DFT results

Au3 Sc1 (#194), neutral Au(i) center, 24-atom host supercell by RPBE → density of states N(E) averaged over approximately EF ± 0.4 eV 0.486 states/eV per atom
cubic Laves phase LaIr2 by DFT-PBEsol → density of states N(E) averaged over approximately EF ± 0.4 eV 0.691 states/eV per atom
ordered ZrS1.5Te0.5 (#156), I(S) center (site 1 of 3), (0001) biaxial strain ε∥ = +3% (ordered-cell indexing), 1 of 12 sublattice sites by optB86b-vdW (remark: doubtful: the average over energy may be far from the value at the Fermi level itself, and can even change the other way) → density of states N(E) averaged over approximately EF ± 0.4 eV 0.469 states/eV per atom
Ag1 Au1 La2 Sb4 (#115) by DFT-PBEsol → density of states N(E) averaged over approximately EF ± 0.4 eV 0.288 states/eV per atom
Al1 B1 Sb2 (#160) by DFT-r2SCAN → density of states N(E) averaged over approximately EF ± 0.4 eV 0.046 states/eV per atom
Ag2 In3 (#164), neutral In(i) center, 30-atom host supercell by DFT-PBEsol (remark: doubtful: the cells may differ in a second way, such as a distortion that only some of them made, so their differences needn't come from the stated change) → density of states N(E) averaged over approximately EF ± 0.4 eV 0.342 states/eV per atom
Cu1 Sb3 Zr2 (#115) by SCAN → density of states N(E) averaged over approximately EF ± 0.4 eV 0.532 states/eV per atom
C1 N1 Ta1 Ti1 (#160), P(N) center, with 25% phosphorus by DFT-r2SCAN → density of states N(E) averaged over approximately EF ± 0.4 eV 0.316 states/eV per atom